Computed values

ZnAs in Pbca, carriers: holes, per-atom: 0.05 / PBEsol / Tc at a hole doping level of 0.05 per atom: 0.1 K / critical temperature for superconductivity in anisotropic theory under p-type doping of 0.05 holes per atom: 0.1 K / EPC constant λ for p-type doping of 0.05 holes/atom: 0.32 / logarithmic average phonon frequency ω_log at 0.05 holes per atom: 13.6 meV